monoclinic Cs2SrSnGeS4 (space group Cm)
functional: GW (G0W0 from r2SCAN)
computed smallest direct gap: 2.204 eV

La2Al2Pb3Ge (space group P3m1), +0.8% uniaxial strain along [11-20]
functional: DFT-PBEsol
lattice constant a: 4.834 Å
lattice constant c: 10.82 Å
density: 7.732 g/cm³
mean distance to the nearest neighbour: 2.936 Å
shortest distance from Pb to its first shell of neighbours: 2.806 Å
longest distance from Pb to its first shell of neighbours: 2.867 Å

Mg2Ni3Si Laves phase, ε_[0001] = -1%, uniaxial
functional: MS2
density of states within about 0.2 eV of the Fermi level: 0.370 states/eV per atom

V2GaO6 (space group C2/m)
functional: WC
density of states within about 0.2 eV of the Fermi level: 0.417 states/eV per atom
spin polarisation near the Fermi level: 88.41 %
largest spin moment on one atom: 0.370 μB

HfIrIn5 (space group P4/mmm)
functional: DFT-HSE06
density of states within about 0.2 eV of the Fermi level: 0.363 states/eV per atom

cubic intermetallic Pt2CuZn (space group Fm-3m)
functional: RPA@r2SCAN
remark: doubtful: it includes the strain energy of another functional's geometry
energy relative to the I4/mmm structure: -4.33 meV/atom

Mg6SnAl (space group P4/mmm)
functional: LAK
volume: 21.4 Å³ per atom

tetragonal plutonium osmium silicide (PuOs2Si2) (space group I4/mmm)
functional: optB86b-vdW
net moment: 0.99 μB per atom